Calculated properties

Within r2SCAN meta-GGA, MoNa4O2N2 (P-1) is found to have a volume of 14.9 Å³ per atom.